Calculated properties

RPBE gives Pd at the Σ19 (116)[1-10] symmetric tilt grain boundary in bcc Mo (one solute atom per 0.61 nm²) (remark: the same calculation in r2SCAN missed its lab check) a segregation energy from a substitutional site in bulk Mo (negative if bound) (most stable site) of -1.30 eV.